Q: What does DFT (PBEsol) give for Sn2HfZrO6 (space group Fm-3m, No. 225)?
A: The density is 7.200 g/cm³, the mean distance to the nearest neighbour is 2.221 Å, the lattice constant a is 8.225 Å and the mean distance from the Sn site to its 12 nearest neighbours is 2.908 Å.

Q: What does DFT (PBEsol) give for MgSnO3 (space group Pca21)?
A: The density is 5.771 g/cm³, the mean distance to the nearest neighbour is 2.044 Å, the lattice constant a is 5.238 Å, the lattice constant b is 7.828 Å, the lattice constant c is 5.361 Å and the mean distance from the Mg site to its 5 nearest neighbours is 2.075 Å.

Q: What does DFT (PBEsol) give for Cu2OS (space group P21/m, No. 11)?
A: The density is 6.440 g/cm³, the mean distance to the nearest neighbour is 2.186 Å, the lattice constant a is 5.414 Å, the lattice constant b is 3.129 Å, the lattice constant c is 5.625 Å and the β of the conventional cell is 108.6 °.

Task: estimate the PBE+D3(BJ) result for Sr2BrI3 (space group P3m1).
Answer: density 4.150 g/cm³, mean distance to the nearest neighbour 3.206 Å, lattice constant a 4.696 Å, lattice constant c 13.32 Å and mean distance from the Sr site to its 6 nearest neighbours 3.224 Å

Task: estimate the DFT (r2SCAN) result for cubic perovskite rubidium magnesium fluoride.
Answer: density 4.167 g/cm³, mean distance to the nearest neighbour 2.193 Å, lattice constant a 4.051 Å and mean distance from the Mg site to its 6 nearest neighbours 2.025 Å

Q: What does DFT (PBE) give for Y2SSe2 (space group P-6m2, No. 187)?
A: The density is 4.063 g/cm³, the mean distance to the nearest neighbour is 2.775 Å, the lattice constant a is 4.377 Å, the lattice constant c is 9.063 Å and the mean distance from the Y site to its first shell of neighbours is 2.844 Å.

Task: estimate the DFT (r2SCAN) result for GaAlNAs (space group R3m, No. 160).
Answer: density 4.647 g/cm³, mean distance to the nearest neighbour 2.058 Å, lattice constant a 3.591 Å, lattice constant c 17.82 Å and mean distance from the N site to its 4 nearest neighbours 2.080 Å

Q: What does DFT (PBEsol) give for layered lithium vanadium disulfide (remark: doubtful)?
A: The density is 3.567 g/cm³, the mean distance to the nearest neighbour is 2.400 Å, the lattice constant a is 3.265 Å, the lattice constant c is 6.150 Å and the mean distance from the V site to its 6 nearest neighbours is 2.365 Å.
When LiVS2 (P-3m1) is measured, a = 3.38, c = 6.138 Å.

Task: estimate the DFT-LDA result for Au3In4 (space group I4/mmm, No. 139).
Answer: density 12.28 g/cm³, mean distance to the nearest neighbour 2.938 Å, lattice constant a 3.217 Å, lattice constant c 27.43 Å and mean distance from the Au site to its 12 nearest neighbours 3.032 Å

Q: What does DFT (PBE) give for VSiC2 (space group P3m1, No. 156) (alternating spin-up and spin-down (10-11) planes)?
A: The density is 3.849 g/cm³ and the mean distance to the nearest neighbour is 1.914 Å.

Q: What does DFT (PBEsol) give for Al2PAs (space group Pmn21)?
A: The density is 3.066 g/cm³, the mean distance to the nearest neighbour is 2.391 Å, the lattice constant a is 3.934 Å, the lattice constant b is 6.814 Å, the lattice constant c is 6.458 Å and the mean distance from the Al site to its 4 nearest neighbours is 2.414 Å.

Q: What does PBE+D3(BJ) give for Ge5SSe9 (space group P3m1, No. 156)?
A: The density is 5.569 g/cm³, the mean distance to the nearest neighbour is 2.555 Å, the lattice constant a is 3.578 Å, the lattice constant c is 29.74 Å and the mean distance from the Ge site to its 6 nearest neighbours is 2.558 Å.